First-principles data

## amorphous InGaZnO4 with a low mass density of 5.24 g cm⁻³, O atom (bonded to 1 In, 1 Ga and 2 Zn; 3.03 Å from the defect) at an O vacancy (charge 0; the missing O was bonded to 1 In, 1 Ga and 2 Zn; nearest metals Ga at 1.5 Å, In at 1.9 Å, Zn at 2.4 Å, Zn at 2.5 Å and Zn at 3.6 Å)
r²SCAN results
remark: such values missed their lab check; a learned potential made the glass
¹⁷O C_Q: 4.08 MHz
η (EFG): 0.15